{"formula": "IrCo", "sg": "Pnma", "case": "(001) surface, 10.3 Å film", "xc": "DFT-r2SCAN", "mean density of states in a window of roughly ±0.2 eV centred on EF [states/eV per atom]": 0.992, "DOS spin polarization near EF [%]": -10.72, "highest spin magnetic moment among all atomic sites [μ_B]": 2.190}